Simulation summary

Si-segregated Cu(111)/wz-AlN(0001) coincidence interface, Al-terminated, preferred site, area per solute 0.72 nm², surface cell ratio 13:9, relative rotation 13.9°, residual AlN strain -2.2% / -2.2% | r²SCAN (remark: an idealized interface, with no sites tried inside the AlN) | shortest Si–Cu interatomic distance involving the solute 2.44 Å | shortest Si–Al interatomic distance involving the solute 2.58 Å | Bader charge of the Si solute -0.39 e | Hirshfeld magnetic moment on the Si solute atom 0.00 μB | V_Voronoi of the Si solute 12.3 Å³